{"formula": "Y4O2I3Br", "sg": "Cm", "xc": "r2SCAN+D3(BJ)", "average bond length from Br to its 3 closest atoms [angstrom]": 2.917, "average bond length from I to its 3 closest atoms [angstrom]": 3.124}